Computed values

CaAc2HfO6 (P21/c) by r²SCAN → NN Hf–O separation 2.08 angstrom, NN Ca–O separation 2.32 angstrom, NN Ac–O separation 2.48 angstrom